DFT results

Within PBEsol, Hf4N (Pm-3m) is found to have a DOS within ~0.2 eV of EF of 0.846 states/eV per atom. Sr4CoCuAg2N2 (I4/mmm) was studied in r²SCAN, where its DOS within ~0.2 eV of EF equals 0.388 states/eV per atom, its near-EF spin polarization equals -18.01 % and its largest local magnetic moment (spin contribution) equals 1.614 Bohr magnetons. LaAu2Zn2B (P4/mmm) (on the lattice of LaRh2Zn2B) was studied in PBEsol, where its DOS within ~0.2 eV of EF equals 0.535 states/eV per atom, its Drude ħω_p (rms average over x, y and z) equals 4.108 eV, its free-carrier plasma energy in the ab plane equals 4.689 eV, its intraband plasma frequency ωp (E ∥ c) equals 2.581 eV, its ρ0λ averaged over transport directions equals 14.62 10⁻¹⁶ Ω m² and its basal-plane ρλ equals 11.72 10⁻¹⁶ Ω m². Within AM05, SnNi2In (P4/mmm, tetragonal) is found to have a DOS within ~0.2 eV of EF of 0.327 states/eV per atom and a mean Fermi velocity ⟨vF⟩ of 7.209 10⁵ m/s. CoNb4 (Fmmm, orthorhombic) was studied in vdW-DF2, where its DOS within ~0.2 eV of EF equals 1.411 states/eV per atom. HfZrS2Te2 (P-3m1) (+0.5% biaxial strain in the (0001) plane) was studied in r2SCAN-L, where its DOS within ~0.2 eV of EF equals 0.285 states/eV per atom. CaPdAgSi2 (I-4m2) was studied in AM05, where its DOS within ~0.2 eV of EF equals 0.436 states/eV per atom. V2C (R-3m, rhombohedral) was studied in r²SCAN, where its DOS within ~0.2 eV of EF equals 0.859 states/eV per atom, its mean Fermi velocity ⟨vF⟩ equals 2.389 10⁵ m/s, its Drude ħω_p (rms average over x, y and z) equals 3.535 eV, its free-carrier plasma energy in the ab plane equals 3.337 eV, its intraband plasma frequency ωp (E ∥ c) equals 3.902 eV and its ρ0λ averaged over transport directions equals 9.999 10⁻¹⁶ Ω m². Mo5Al (Cmmm, orthorhombic) was studied in PBEsol, where its DOS within ~0.2 eV of EF equals 0.648 states/eV per atom, its GH equals 96.90 GPa, its Hill-averaged Young's modulus equals 256.1 GPa, its Poisson's ratio νH in the Hill approximation equals 0.321, its aggregate compressional wave velocity VP equals 6.311 km s⁻¹ and its polycrystalline transverse sound velocity equals 3.239 km s⁻¹. Within PBEsol, SnCGeSi5 (Pmm2, orthorhombic) (+4.5% [001]/[010] shear strain) is found to have a DOS within ~0.2 eV of EF of 0.094 states/eV per atom, a ΔE vs. the undeformed cell of 7.642 meV atom⁻¹ and a shear stress σs of 2.870 GPa. Within r2SCAN+SOC, HfW2Si2C5 (P3m1, trigonal) (with the lattice vectors of W2TiSi2C5) is found to have a DOS within ~0.2 eV of EF of 0.451 states/eV per atom. ordered Sn0.4Ge0.6 (R-3m, rhombohedral) was studied in LDA, where its DOS within ~0.2 eV of EF equals 0.097 states/eV per atom. Si7C (P-4m2) (-2.4% biaxial strain in the (110) plane) was studied in GFN1-xTB (tight binding), where its DOS within ~0.2 eV of EF equals 0.035 states/eV per atom, its ΔE vs. the undeformed cell equals 10.62 meV atom⁻¹ and its mean in-plane stress σ∥ (positive = tensile) equals -3.817 GPa. Within r²SCAN, FeSi2 (P4/mmm, tetragonal) is found to have a DOS within ~0.2 eV of EF of 0.386 states/eV per atom and a mean Fermi velocity ⟨vF⟩ of 2.547 10⁵ m/s. Sn3ZnRu4La2 (P-4m2, tetragonal) (with the lattice vectors of La2Ru4ZnGe3) was studied in r2SCAN+SOC, where its DOS within ~0.2 eV of EF equals 0.430 states/eV per atom. Within LDA, PtTa (Cmcm, orthorhombic) (biaxial ε∥ = +1.5%, (010) plane) is found to have a DOS within ~0.2 eV of EF of 0.856 states/eV per atom and a mean Fermi velocity ⟨vF⟩ of 3.307 10⁵ m/s. Within LDA (VWN), ordered TiS0.5Se1.5 (Pm, monoclinic) is found to have a DOS within ~0.2 eV of EF of 0.292 states/eV per atom. AuNiTi2 (P4mm, tetragonal) (biaxial ε∥ = -1.2%, (100) plane) was studied in r²SCAN, where its DOS within ~0.2 eV of EF equals 0.717 states/eV per atom, its mean Fermi velocity ⟨vF⟩ equals 2.997 10⁵ m/s, its ΔE vs. the undeformed cell equals 2.610 meV atom⁻¹ and its mean in-plane stress σ∥ (positive = tensile) equals -2.236 GPa. GaMnF6 (R-3, rhombohedral) was studied in WC, where its DOS within ~0.2 eV of EF equals 0.420 states/eV per atom, its near-EF spin polarization equals 100 % and its largest local magnetic moment (spin contribution) equals 3.602 Bohr magnetons. Cu2YMg (P63/mmc, hexagonal) was studied in HSE06, where its DOS within ~0.2 eV of EF equals 0.670 states/eV per atom. Within HISS, Ca3Zn2Ga (P4/mmm) (+1% biaxial strain in the (100) plane, other dimensions held) is found to have a DOS within ~0.2 eV of EF of 0.476 states/eV per atom. Within PBEsol, AlCuPd2 (I4/mmm, tetragonal) is found to have a DOS within ~0.2 eV of EF of 0.236 states/eV per atom, a mean Fermi velocity ⟨vF⟩ of 9.973 10⁵ m/s, a GH of 64.95 GPa, a Hill-averaged Young's modulus of 174.2 GPa, an elastic stiffness constant C11 of 253.6 GPa and an elastic stiffness constant C12 of 135.1 GPa. Within AM05, InAgAu2 (I4/mmm, tetragonal) is found to have a DOS within ~0.2 eV of EF of 0.299 states/eV per atom and a mean Fermi velocity ⟨vF⟩ of 12.53 10⁵ m/s. Cu4Hg (I4/m, tetragonal) ([110] axis strained uniaxially by -1%) was studied in r2SCAN+SOC, where its DOS within ~0.2 eV of EF equals 0.275 states/eV per atom.